Computed values

[r2SCAN+U] alpha-copper(II) orthoarsenate (P21/c, No. 14): formation enthalpy = -1.16 eV/atom [measured: formation enthalpy -1522.6 kJ/mol (298 K)]
[r2SCAN] Ru15O32 (Fmmm, No. 69): formation enthalpy = -1.14 eV/atom
[r2SCAN+rVV10] Sc3Se5 (C2/m, No. 12): formation enthalpy = -1.79 eV/atom
[r2SCAN] La3RuGe2 (Pnma, No. 62): formation enthalpy = -0.78 eV/atom
[r2SCAN+rVV10] Ti2SeS2 (P-1): formation enthalpy = -1.58 eV/atom
[r2SCAN+D4] Li2CdGe (P63/mmc, No. 194): formation enthalpy = -0.32 eV/atom
[HSE06] Na2Cu3O4 (C2/m, No. 12): formation enthalpy = -0.92 eV/atom
[r2SCAN] KTiTe2 (R-3m, No. 166): formation enthalpy = -1.03 eV/atom